| Compound | Space group | Case | Theory | Remark | Result |
|---|---|---|---|---|---|
| amorphous In-Zn mixed oxide with a molar In-to-Zn ratio of 5:1 | - | O atom (neighbours In at 2.00 Å (which has 4 O), In at 2.03 Å (5 O), In at 2.19 Å (5 O); 3.04 Å from the defect) at an O vacancy (charge +2; the missing O was bonded to 1 In and 2 Zn; nearest metals In at 2.4 Å, Zn at 2.4 Å, Zn at 2.7 Å, In at 3.6 Å and In at 3.7 Å) | LAK on r2SCAN geometries | such values missed their lab check; a learned potential made the glass | ¹⁷O quadrupole coupling C_Q (eQV_zz/h) 5.43 MHz; electric-field-gradient (EFG) asymmetry η 0.47 |
| 4H-SiC | P63mc | O on C's site, 4H polytype, charge 0, Cs symmetry, atom: the defect's O, with 2 Si as neighbours | r2SCAN meta-GGA | - | angle between two O–Si bonds at the central oxygen atom 141 ° |
| silanol-terminated alpha-cristobalite SiO₂ (101) surface, 4.9 OH nm⁻², all single silanols | - | etch step (*O)3Si(OH) + HCl(g) + H2O(g) → (*O)3SiCl + H2O(g) + H2O(g) (HCl replacing OH, with H2O as the proton's relay), 1.63 nm² surface cell | r2SCAN+rVV10 | the saddle covers only a later part of the step | atomic charge of the reacting Si atom at the transition state from Bader analysis 3.29 e; atomic charge of the reacting Cl atom at the transition state from Bader analysis -0.77 e |
| gas-phase dissociative electron attachment e⁻ + SnMeI2 → SnMeI⁻ + I | - | - | r2SCAN-D4//ωB97X-D3(BJ) | not checked against measurements | minimum energy thermochemically required for the reaction at 0 K 0.14 eV |
| [CrO(O₂)₂(OH)]⁻ anion in water | - | roughly pentagonal pyramidal, singlet, ligand bound by 4 O; ligand, in any protonation state: peroxide | ωB97M-V/SMD//B3LYP-D4 with 12 explicit outer waters | - | net intrinsic atomic orbital charge of the outer-sphere water molecules -0.18 e |
| interstitial H in amorphous Ga-Zn oxide (Ga:Zn = 5:1) | - | - | HSE06 (relaxed in HSE06) | a learned potential made the glass; not checked against measurements; the RPA puts such levels lower in energy | standard deviation across defect sites of the +1/-1 thermodynamic transition level (non-hydride configurations excluded at charge -1) 0.20 eV |
| NiSi | Pmmn | structure optimized with r2SCAN, axes chosen so that c > b > a | PBEsol + Boltzmann transport with a constant mean free path | the same calculation in r2SCAN missed its lab check; the mean Hall coefficient's sign depends on the scattering that is assumed | ordinary R_H at 295 K (H ∥ a, low-field limit, negative if electron-like) -1.34 ×10⁻¹⁰ m³/C; ordinary low-field Hall coefficient R_H for B ∥ b at 295 K (negative for electrons) -3.60 ×10⁻¹⁰ m³/C; ordinary Hall coefficient R_0 in the low-field limit (T = 295 K, H ∥ c, negative for electrons) 0.118 ×10⁻¹⁰ m³/C; directionally averaged low-field Hall coefficient R_0 at T = 295 K -1.61 ×10⁻¹⁰ m³/C |
| a-In₂O₃ with interstitial H | - | mean over 18 sites with 3 In around the hydroxyl's O, Fermi level at the conduction band minimum, against ½H2 | HSE06 hybrid DFT | a learned potential made the glass; not checked against measurements | charged-state formation energy (q = +1) -1.37 eV |
| reduced-density amorphous InGaZnO₄ (ρ = 4.75 g cm⁻³) | - | Ga atom (bonded to 4 O; 3.86 Å from the defect) at an O vacancy (charge +2; the missing O was bonded to 2 In and 1 Zn; nearest metals Zn at 2.4 Å, Zn at 2.8 Å, In at 2.9 Å, Ga at 3.9 Å and Zn at 4.0 Å) | r2SCAN meta-GGA | such values missed their lab check; a learned potential made the glass; includes a lasting rearrangement of the glass | NQCC C_Q for Ga-71 23.1 MHz; electric-field-gradient (EFG) asymmetry η 0.48 |
| overall reaction MoO₂I₂(g) + 3 CH₃OH(g) → Mo(s) + 3 HCHO(g) + 2 H₂O(g) + 2 HI(g) | - | - | CCSD(T) with measured sublimation enthalpies | - | enthalpy of reaction at 298 K 2.36 eV |
| amorphous Ga-Zn mixed oxide with a molar Ga-to-Zn ratio of 1:2 | - | O atom (bonded to 1 Ga and 3 Zn; 3.80 Å from the defect) at an O vacancy holding two H (charge 0; as two H on metals; the missing O was bonded to 2 Ga and 1 Zn; nearest metals Ga at 1.8 Å, Zn at 2.0 Å, Zn at 2.5 Å, Zn at 2.6 Å and Zn at 3.5 Å) | r2SCAN meta-GGA | such values missed their lab check; a learned potential made the glass; includes a lasting rearrangement of the glass | ¹⁷O quadrupole coupling C_Q (eQV_zz/h) 2.93 MHz; electric-field-gradient (EFG) asymmetry η 0.85 |
| pristine TiN (100) facet | - | Ga atom (bonded to 3 C, and to N of the surface) of intact adsorbed GaMe3, θ = 0.86 nm⁻² | r2SCAN ΔSCF on r2SCAN+rVV10 geometries | not checked against measurements; the hole is probably overscreened in this small cell | core-level Ga 2p3/2 binding-energy shift (relative to Ga bonded to 3 C in gaseous GaMe3, after adding the adsorbate-free surface's work function) -2.98 eV; final-state (screening) part of the Ga 2p3/2 shift (relative to Ga bonded to 3 C in gaseous GaMe3, after adding the adsorbate-free surface's work function) -2.31 eV |
| GaAs | - | gallium-site phosphorus, charge +1, spin 1/2, about C3v symmetry, nucleus: P with 4 As at 2.42 to 2.46 Å, part of the defect, 2.46 Å from the atom with the most spin | r2SCAN on HSE06 geometries | the isotropic part lacks core polarization | isotropic ³¹P hyperfine coupling constant 2821 MHz; ³¹P anisotropic hyperfine coupling constant b (A∥ = a + 2b) 11.9 MHz |
| Al | Fm3̄m | pair of substitutional copper (replacing aluminum) and interstitial hydrogen atoms, 108-site supercell, pair separation 4.40 Å, 1 common host neighbor, H coordinated by 4 Al | r2SCAN meta-GGA | - | relaxation volume difference ΔΩ_rel (pair minus sum of isolated defects) 0.0 Å³; maximum host-atom displacement 0.18 angstrom; Bader charge on Cu -0.85 e; shortest copper-aluminum distance 2.72 angstrom; offset Δr(Cu) from the lattice site 0.07 angstrom; Bader charge on H -1.16 e |
| displacement of 2 H₂O from [Pt(H₂O)₄]²⁺(aq) by C₂O₄²⁻(aq) to form [Pt(C₂O₄)(H₂O)₂](aq) | - | ligand, in any protonation state: oxalate | DLPNO-CCSD(T)/CBS//B3LYP-D4 plus ωB97M-V/SMD solvation with no outer waters | the same calculation in ωB97M-V/SMD missed its lab check; the method's mean absolute error on like measurements is 9.5 log units | log10 of the association constant at 25 °C 27.9 |
| Cl abstraction from SiCl₃N(C(CH₃)(NCH₃))(CH₃)* by the Si-terminated CoSi₂(111) surface to give SiCl₂N(C(CH₃)(NCH₃))(CH₃)* and Cl* | - | - | RPBE//rev-vdW-DF2 | a lower, chelated state may have been missed; the saddle is mainly another motion than the bond's breaking; the reactant is unbound in this method, so this means little | forward barrier E_a,fwd, referenced to the adsorbed reactant 0.71 eV |
| polar orthorhombic (Pca21) ZrO2 with La on 12.5% of the cation sites, Ce on 6.25% of the cation sites and compensating vacancies on 3.12% of the O sites | - | stress-free, one quasi-random Zr26La4Ce2O62 cell, single domain, axis 1 the long one and 3 along the polarization as counted from fluorite | r2SCAN+rVV10 | not checked against measurements; the polar phase is strongly distorted | elastic stiffness C44 70 GPa; elastic stiffness C55 61 GPa; elastic stiffness C66 79 GPa |
| neutral Si atom interacting with a neutral Ti atom in vacuum | - | lowest state found, E(AB) − E(A) − E(B) | scalar-relativistic Hartree-Fock | not checked against measurements | pair potential V(r) at r = 0.15 Å 10712.6 eV; pair potential V(r) at r = 0.2 Å 6131.1 eV; pair potential V(r) at r = 0.25 Å 3887.0 eV; pair potential V(r) at r = 0.3 Å 2670.5 eV; pair potential V(r) at r = 0.35 Å 1834.8 eV; pair potential V(r) at r = 0.4 Å 1285.3 eV |
| gas-phase reaction ZrF4(NCMe) → ZrF4 + MeCN | - | NCMe: acetonitrile | a collision-limit estimate on ωB97M(2)//PBE0-D3(BJ) | not checked against measurements | log10 k_∞ (s⁻¹), upper bound, 200 °C 8.7; log10 k_∞ (s⁻¹), upper bound, 300 °C 10.1; log10 k_∞ (s⁻¹), upper bound, 400 °C 11.1 |
| Rh | Fm-3m | Rh vacancy at the top of the slip by 1/6[11-2] on (111) | PBEsol on r2SCAN geometries | not checked against measurements | segregation energy at the site closest to the fault plane (negative = bound) -0.162 eV |
| Si–O bond cleavage in SiH₂(OH)–OSiH₃ (HSQ cluster model) by HF₂⁻ in aqueous solution | - | associative pathway, 3 additional explicit waters, etchant concentration 1 mol/L | ωB97M-V/SMD//B3LYP-D4 | this method missed its lab check; the change with temperature is unreliable | Gibbs energy of activation at 80 °C taken as the largest increase from the reactants or any preceding minimum 51.3 kJ/mol; log10 of the reaction rate per bond in 1/s from the Eyring equation at 80 °C with 1 M etchant 5.3 |
| gas-phase reaction InCl2(NMe2) → InCl(NMe2) + Cl | - | - | ωB97M-V//PBE0-D3(BJ) | not checked against measurements | ΔH_diss(298 K) of the bond 369.2 kJ/mol; Gibbs free energy change of the reaction at 298 K and 1 bar 320 kJ/mol; Gibbs free energy change of the reaction at 500 K and 1 bar 286 kJ/mol; Gibbs free energy change of the reaction at 700 K and 1 bar 252 kJ/mol |
| bare Ru(0001) | - | reaction Ru(dmbd)(CO)3 → C9H9O3Ru* + H* (by C-H scission; Ru(dmbd)(CO)3 = tricarbonyl(2,3-dimethylbutadiene)ruthenium) at a full inhibitor layer of acetylacetone (enol) (bound by Hacac → C5H7O2* + ½ H2; 2.5 per nm²), 1.57 nm² cell | rev-vdW-DF2//r2SCAN+rVV10 | not checked against measurements; an unconfirmed saddle; its electronic state is in doubt | ΔE‡ relative to the separated reactants 1.17 eV; energy barrier with respect to the adsorbed state 1.83 eV; change in transition-state energy due to the inhibitor (inhibited − uninhibited, most favorable site on each) 4.35 eV |
| (2×1) Si(100) with one chlorine atom chemisorbed on each atom of the surface dimers | - | etch step (*Ge)2(*SiCl)SiCl + HCl(g) → (*Ge)(*SiCl)SiCl2 + *GeH (HCl breaking the Si-Ge back bond; Ge in place of two of the site's Si neighbours), 1.18 nm² surface cell | r2SCAN+rVV10 | - | Si-Cl distance at the transition state (a bond that the reaction forms) 2.94 Å; Ge-H distance at the transition state (a bond that the reaction forms) 1.76 Å; scissile Cl–H bond length in the transition structure 1.83 angstrom; scissile Si–Ge bond length in the transition structure 2.78 angstrom; TS imag. freq. (lower limit) 473 cm^-1 |